First-principles data

With HISS, we obtain for CsIBrF (I4/mmm) a directionally averaged hole effective mass (harmonic mean) of 1.815 m_0.

With DFT (LDA), we obtain for a sheet of Te2Se (R3m) (1 layer) a directionally averaged hole effective mass (harmonic mean) of 0.613 m_0.

With hybrid DFT (HSE06), we obtain for a sheet of Ge3S2I2 (C2/m, #12) (1 layer) (remark: doubtful) a directionally averaged hole effective mass (harmonic mean) of 0.134 m_0.

Calculations on La2YAlO6 (P21/c, #14) with DFT (r2SCAN) yield a directionally averaged hole effective mass (harmonic mean) of 1.546 m_0 and a mixing enthalpy with respect to Pnma LaYO3 and Pnma LaAlO3 of 67.07 meV atom⁻¹.